{"formula": "AgInTe₂ (silver indium telluride)", "sg": "P4̄m2", "experiment": "AgInTe2 (I-42d): smallest direct gap = 1.12 eV (300 K, absorption)", "xc": "HSE06", "theoretical minimum vertical band gap [eV]": 0.666}
{"formula": "SnZn₂SiSbP₃", "sg": "P1", "xc": "HSE06", "theoretical minimum vertical band gap [eV]": 1.477}
{"formula": "Pb₄O₂SBr₂", "sg": "C2/m", "xc": "HSE06", "theoretical minimum vertical band gap [eV]": 2.499}
{"formula": "WK₃O₃F₃", "sg": "R3", "experiment": "WK3O3F3 (monoclinic, Cm): band gap = 4.3 eV (298 K, minimum energy of interband transitions)", "xc": "HSE06", "theoretical minimum vertical band gap [eV]": 6.205}
{"formula": "RbAuS", "sg": "Cmcm", "xc": "DD-RSH-CAM", "theoretical minimum vertical band gap [eV]": 4.041}
{"formula": "In₂O₃ (indium oxide)", "sg": "R3̄", "case": "+1.5% [112̄0]/[11̄00] shear strain", "experiment": "unstrained In2O3 (cubic, Ia-3): band gap = 2.8 eV", "xc": "evGW0@PBEsol", "theoretical minimum vertical band gap [eV]": 2.487}
{"formula": "Al₅P₃BiSb", "sg": "R3m", "case": "+1.8% [11̄00]/[0001] shear strain", "xc": "HSE06", "remark": "doubtful", "theoretical minimum vertical band gap [eV]": 0.559}
{"formula": "Lu4N2O3", "sg": "C2/m", "case": "on the lattice of La4N2O3", "xc": "DD-RSH-CAM", "theoretical minimum vertical band gap [eV]": 3.570}
{"formula": "Ag2Se", "sg": "Cmcm", "case": "on the lattice of Ag2S", "experiment": "unstrained Ag2Se (P212121): band gap = 0.07 eV (approximate)", "xc": "HSEsol", "theoretical minimum vertical band gap [eV]": 1.772}
{"formula": "NaMg2AlTe4", "sg": "I-42m", "xc": "PBEsol", "theoretical minimum vertical band gap [eV]": 2.146}
{"formula": "InBN₂", "sg": "P4̄m2", "case": "biaxially strained by +1.5% in the (110) plane", "xc": "TPSSh", "theoretical minimum vertical band gap [eV]": 1.276}
{"formula": "cadmium aluminum oxide (Cd₂Al₂O₅)", "sg": "Ima2", "case": "cell parameters taken from Ca₂Al₂O₅", "xc": "DD-r²SCANH", "theoretical minimum vertical band gap [eV]": 3.526}
{"formula": "B₅N₂P₂As", "sg": "I4̄m2", "case": "uniaxial strain ε = -2% along [001]", "xc": "HSE06", "theoretical minimum vertical band gap [eV]": 0.971, "E_strained − E_unstrained [meV/atom]": 5.002, "uniaxial stress (+ tensile, − compressive) [GPa]": -8.340}
{"formula": "Al₅P₃As₂", "sg": "Imm2", "case": "2 GPa", "xc": "PBEsol+D3", "theoretical minimum vertical band gap [eV]": 1.266}
{"formula": "Bi₂SO₆", "sg": "Ccce", "xc": "GW (G0W0 from HSE06)", "theoretical minimum vertical band gap [eV]": 4.127}
{"formula": "rhombohedral molybdenum disulfide", "case": "uniaxial strain ε = +2% along [0001]", "xc": "DSH", "theoretical minimum vertical band gap [eV]": 2.201}